Simulation summary

| compound | symmetry | theory | result |
|---|---|---|---|
| C₈H₈ClN₃S | P1̄ | r2SCAN+rVV10 | field gradient Vzz (S) 21.5 ×10²¹ V/m²; field gradient's asymmetry (S) 0.43; quadrupole coupling size (S) 36.0 MHz; highest NQR line (S) 18.6 MHz; field gradient Vzz (Cl) 34.4 ×10²¹ V/m²; field gradient's asymmetry (Cl) 0.12 |
| C₁₄H₆BiClN₂O₄ | P1̄ | r2SCAN+rVV10 | volume 11 Å³ per atom |